Within r2SCAN+rVV10, Ga2 S2 Te1 (I41md) is found to have a theoretical dE_g^dir/d ln V of 0.62 eV and a B of 32.6 GPa. Within r²SCAN, Au1 Ru1 Sc2 (Fm-3m) is found to have a reflection dip wavelength λ_dip of 400 nm and a R_min at the reflectivity dip of 40 %.